crystal; system; functional; highest force resisting the escape of Mo from the surface [eV/Å]; height of the Mo atom above its initial position when the force peaks [Å]; θ_exit (from the surface normal, as the Mo comes clear) [degrees]; E_kin,∥(Mo) on clearing the surface [eV]; kinetic energy of the substrate when Mo clears the surface [eV]; greatest atomic displacement in the substrate at the instant the recoiling Mo escapes [Å]
initially bare Mo(100), then modified (added S: 7.6 per nm²); recoil ejection of Mo from the surface, kick along the outward normal to the Mo atom, which has 9 Mo-Mo and 4 Mo-S bonds to the surface and lies 1.25 Å below the highest atom, 0.79 nm² cell at 0 K, one trajectory after a recoil of 8.432 eV; r2SCAN molecular dynamics; 4.54; 0.84; 0; 0.00; 1.05; 0.33